CsCl-type LuZn, -0.8% (001) biaxial strain by r²SCAN => calculated density 9.648 g cm⁻³, average nearest-neighbor distance ⟨dNN⟩ 2.995 Å, shortest Zn–neighbor distance in the first coordination shell 2.995 Å, maximum first-shell bond length around zinc 2.995 Å, out-of-plane strain normal to (001) 0.897 %
ZrSn2S4Se2 (C2/m) by optB88-vdW (remark: doubtful: the gap is so narrow that the bands may be crossed or inverted) => theoretical direct gap Eg,dir 0.218 eV